Crystal	Symmetry	Functional	E_surf [J/m²]
In4AsP3 (100)	P-43m, No. 215	r²SCAN+rVV10	1.00